PBEsol gives Cl5Na4Tl (No. 71) an electron effective mass m* of 1.02 mₑ.